* perovskite SrZrO3 with 1 Ga for Zr and 1 interstitial H in 8 formula units, lowest arrangement found, stress-free, space group P1, pseudocubic axes a ≤ b ≤ c: PBEsol on r2SCAN+rVV10 geometries (remark: not checked against measurements) ⟨Z*_aa⟩ of H 0.85 e, site-averaged b-axis Born effective charge of hydrogen 0.32 e, average Born effective charge of H along the c axis 0.80 e